Q: What does PBE+D3 give for MgZn5O6 in Cm (+2.4% uniaxial strain along [100], other dimensions held)?
A: The directionally averaged hole effective mass (harmonic mean) is 0.595 mₑ.

Q: What does GGA-PBE give for Sn₃Ge₃N₈ in C2, monoclinic?
A: The directionally averaged hole effective mass (harmonic mean) is 1.553 mₑ.

Task: estimate the r²SCAN+rVV10 result for InGaSe₂ in P3m1, trigonal (+1.5% uniaxial strain along [11-20]).
Answer: directionally averaged hole effective mass (harmonic mean) 0.207 mₑ

Task: estimate the GGA-PBEsol result for SnSi₆C₇ in R3m, rhombohedral (+1% biaxial strain in the (0001) plane).
Answer: directionally averaged hole effective mass (harmonic mean) 0.617 mₑ, strain energy per atom 3.518 meV atom⁻¹ and mean in-plane stress (negative in compression) 5.066 GPa

Task: estimate the LAK result for hafnium titanate in Pnc2, orthorhombic (-2.4% biaxial strain in the (001) plane) (remark: doubtful).
Answer: directionally averaged hole effective mass (harmonic mean) 1.387 mₑ

Task: estimate the WC result for TiSi3O8 in P3 (at 1.5 GPa).
Answer: directionally averaged hole effective mass (harmonic mean) 1.880 mₑ

Task: estimate the LDA result for Cs2Ge2Br3I3 in Cm.
Answer: directionally averaged hole effective mass (harmonic mean) 0.061 mₑ

Task: estimate the GGA-PBE result for cubic perovskite BiGaO₃ (remark: doubtful).
Answer: directionally averaged hole effective mass (harmonic mean) 1.382 mₑ